First-principles data

Task: estimate the LDA on r2SCAN+rVV10 geometries result for a freestanding HfO2 membrane with (001) faces and 6 cation layers, derived from the tetragonal P42/nmc polymorph (top and bottom surfaces each with 1 H2O added per 25 Å², Miller indices of the 3.6 × 3.6 × 5.2 Å cell) (remark: the same calculation in r2SCAN+rVV10 missed its lab check; the film left that phase as it relaxed, and what it became depends on the search).
Answer: energy change from the bare film (per H2O taken up, negative if favorable) -2.650 eV

Task: estimate the PBEsol on r2SCAN+rVV10 geometries result for a slab model of the orthorhombic Pca21 ZrO2 (111) surface (free-standing, 5 cation layers) (polar axis along c, under -3% biaxial strain, 1 OH⁻ adsorbed on the positive surface and 1 H⁺ on the negative surface per 43 Å² cell) (remark: not checked against measurements; rough, as the bare film leaves this phase).
Answer: energy change from the bare film (per pair of charges put on the faces, taking up H2O, negative if favorable) -1.175 eV

Task: estimate the r2SCAN on r2SCAN+rVV10 geometries result for a slab model of the orthorhombic Pca21 Hf0.5Zr0.5O2 (011) surface (free-standing, 8 cation layers) (polar axis along c, alternating Hf and Zr planes, 4 H2O adsorbed on each surface and 1 H⁺ transferred from the positive to the negative surface per 37 Å² cell) (remark: not checked against measurements; rough, as the bare film leaves this phase).
Answer: energy change from the bare film (per cell, taking up H2O, negative if favorable) -8.703 eV